Fe5PdNi6 [Cmmm]
functional: MACE-MPA-0 (machine-learned potential)
lowest Γ-point phonon frequency excluding acoustic modes (imaginary reported as negative): 127.8 cm-1

GaAl₆ScP₈ [P3m1]
functional: GGA-PBEsol
lowest Γ-point phonon frequency excluding acoustic modes (imaginary reported as negative): 17.16 cm-1

Ni₃ZrGe₂ [P6₃/mmc]
functional: PET-OMat-S (machine-learned potential)
lowest Γ-point phonon frequency excluding acoustic modes (imaginary reported as negative): 67.43 cm-1

ReUB₃ [P6₃/mmc]
functional: LDA+SOC
lowest Γ-point phonon frequency excluding acoustic modes (imaginary reported as negative): 124.7 cm-1

Hg₂Cd₃STe₄ [R3m]
functional: GGA-PBEsol
lowest Γ-point phonon frequency excluding acoustic modes (imaginary reported as negative): 16.39 cm-1

AlGaMn [P4₂/mmc]
functional: SevenNet-l3i5 (machine-learned potential)
lowest Γ-point phonon frequency excluding acoustic modes (imaginary reported as negative): 97.06 cm-1

TiAgAl [P63/mmc]
functional: PET-OMat-S (machine-learned potential)
lowest Γ-point phonon frequency excluding acoustic modes (imaginary reported as negative): 76.00 cm-1

AlAgY [Pnma]
functional: GGA-PBEsol
lowest Γ-point phonon frequency excluding acoustic modes (imaginary reported as negative): 69.36 cm-1

MgSbTe₂Cl [C2/m]
functional: PET-OMAD-S (machine-learned potential)
lowest Γ-point phonon frequency excluding acoustic modes (imaginary reported as negative): 39.70 cm-1

CdCa₂H₆ [I4/mmm]
functional: SevenNet-l3i5 (machine-learned potential)
remark: doubtful: it relaxed to a cell whose proportions differ from the given one's by over 8%
lowest Γ-point phonon frequency excluding acoustic modes (imaginary reported as negative): -70.64 cm-1

Al₂W₃Ta₂ [R3̄m]
functional: PET-OMat-S (machine-learned potential)
lowest Γ-point phonon frequency excluding acoustic modes (imaginary reported as negative): 92.82 cm-1

CS₂ [P4₂/mnm], at 0.5 GPa
functional: r2SCAN+rVV10
lowest Γ-point phonon frequency excluding acoustic modes (imaginary reported as negative): 66.22 cm-1

ZnBa₃P₂O [P4/mmm]
functional: MACE-MPA-0 (machine-learned potential)
lowest Γ-point phonon frequency excluding acoustic modes (imaginary reported as negative): -128.2 cm-1

CuFeAg₂Sb₂O₈ [P4̄]
functional: PET-OMat-S (machine-learned potential)
remark: doubtful: it relaxed to a cell whose proportions differ from the given one's by over 8%
lowest Γ-point phonon frequency excluding acoustic modes (imaginary reported as negative): 32.83 cm-1

LaHfBiO6 [P312]
functional: MACE-MPA-0 (machine-learned potential)
lowest Γ-point phonon frequency excluding acoustic modes (imaginary reported as negative): 76.46 cm-1

Rh₇W [Fm3̄m]
functional: PET-OMat-S (machine-learned potential)
lowest Γ-point phonon frequency excluding acoustic modes (imaginary reported as negative): 86.66 cm-1